DFT results

| crystal | symmetry | case | method | result | experiment |
|---|---|---|---|---|---|
| CoNiSn$_{6}$ | R-3 | - | rev-vdW-DF2 | density of electronic states g(E) within roughly 0.2 eV on either side of the Fermi level 0.609 states/eV per atom | - |
| Mn$_{4}$Be$_{3}$S$_{6}$Se | R3m | - | PET-OMat-S (machine-learned potential) | lowest zone-center optical phonon frequency (negative if imaginary) 30.62 cm^-1 | - |
| NiSbO$_{4}$ | I4$_{1}$md | - | MACE-MPA-0 (machine-learned potential) | lowest zone-center optical phonon frequency (negative if imaginary) 127.0 cm^-1 | - |
| Ag$_{2}$ReCl$_{6}$ | Fm-3m | - | SCAN | net magnetization 0.33 μB/atom | - |
| rutile VO$_{2}$ | - | - | r²SCAN | enthalpy of formation -2.67 eV atom⁻¹ | formation enthalpy = -713 kJ/mol, or -2.46 eV/atom (tetragonal) |
| Sr$_{2}$Mg$_{2}$SiGe | P2$_{1}$/m | - | r²SCAN | density ρ 3.455 g/cm3; average nearest-neighbour interatomic distance 2.977 angstrom | - |
| Pb$_{7}$Bi$_{2}$ | P-31m | -2.4% biaxial (0001) strain at constant perpendicular cell length | r2SCAN+SOC | theoretical E$_{g}$ 0.00 eV | - |
| RuO$_{4}$ | C2/c | - | PET-OMat-S+D3(BJ) (machine-learned potential) | V/N 15.7 Å³/atom | - |